Calculated properties

crystal, space group, theory, absorption cross section per unit volume of a small sphere in water from 400 to 700 nm [μm²/μm³], absorption cross section per unit volume of a small sphere in water from 700 to 1350 nm [μm²/μm³]
Ge4 Ni1 Pt3, "Pm, No. 6", r2SCAN, 12, 5.7
Cr1 Fe12 Ge3, "Pm-3m, No. 221", r2SCAN, 15, 4.5
URuAl, P-62m, r2SCAN, 11, 4.4
Ca1 Mg2 Pt2, "P4/mbm, No. 127", r2SCAN, 24, 4.6
C1 Cr2 V1, "Cmcm, No. 63", r2SCAN, 9.8, 3.6
Sc3CNS, P-3m1, r2SCAN, 13, 7.3
Pd8Ga2Sn, Immm, r2SCAN, 19, 4.6
NiPt2O6, P-31m, r²SCAN+U, 6.8, 10
ordered Ba0.5Ca0.5RhSi, "P4mm, No. 99", r²SCAN+rVV10, 22, 7.2
Co2 Ge1 Zr1, "Fm-3m, No. 225", r2SCAN, 6.4, 2.5
Zr5Si2Sb2, Cmce, r2SCAN, 14, 6.2
Pb1 Pt1 Rb1, "C2/m, No. 12", r2SCAN, 24, 6.6
Pd4 Sc1 Sn1, "C2/m, No. 12", r2SCAN, 17, 5.3
ordered Sr0.5Ca0.5RuSi, "P4mm, No. 99", r2SCAN, 20, 7.3
Mn3NiRh4, Pmmm, r2SCAN, 9.1, 3.9
MgTa5Ir6, Immm, r2SCAN, 8.7, 3.0